DFT results

In the lab, Sb2Te3 (phase not stated) shows a band gap of 0.3 eV (approximate value, p-type). Calculations on antimony tritelluride (Pnma) with G0W0 with spin-orbit coupling yield a calculated energy band gap of 0.73 eV.

Calculations on Ba3V4Ag3 (Cmcm) with DFT (r2SCAN) yield a calculated energy band gap of 0.00 eV.

Calculations on CaLaThB3N6 (P-1) with an optimally tuned hybrid with spin-orbit coupling yield a calculated energy band gap of 3.59 eV.

With DFT (r2SCAN), we obtain for CaNiPd6 (Fm-3m) a calculated energy band gap of 0.00 eV.

Calculations on SrSn2Se5 (Pna21) with DFT (r2SCAN) yield a calculated energy band gap of 1.22 eV.

With hybrid DFT (HSE06), we obtain for KAcGe (Pnma) a calculated energy band gap of 0.64 eV.

With SCAN, we obtain for Bi2Ge2O7 (Fd-3m) a calculated energy band gap of 2.84 eV.

With r²SCAN+rVV10, we obtain for RuV2O7 (C2/c) a calculated energy band gap of 0.50 eV.

Calculations on BaAcGe3 (Fmmm) with hybrid DFT (HSE06) yield a calculated energy band gap of 0.00 eV.

With r²SCAN+U, we obtain for CaCuCoF7 (Imma) a calculated energy band gap of 0.17 eV.

Calculations on VSb3S6 (P21/m) with r²SCAN+rVV10 yield a calculated energy band gap of 0.52 eV.

With DFT (r2SCAN), we obtain for Mo12Fe12C5 (F-43m) a calculated energy band gap of 0.00 eV.

With DFT (r2SCAN), we obtain for FeAu2 (I4/mmm) a calculated energy band gap of 0.00 eV.

Calculations on CaAl2SiC3 (Pnma) with hybrid DFT (HSE06) yield a calculated energy band gap of 1.70 eV.

With hybrid DFT (HSE06), we obtain for Li2Mn(SO4)2 (P21/c) a calculated energy band gap of 6.39 eV.

Experimentally, FeS (phase not stated) has a band gap of 0.1 eV. With hybrid DFT (HSE06), we obtain for NiAs-type ferrous sulfide a calculated energy band gap of 1.13 eV.